cubic CdCo₂O₄ (cadmium cobalt oxide) (space group Fd-3m)
functional: DFT (r2SCAN)
cell volume per atom: 10.4 Å³/atom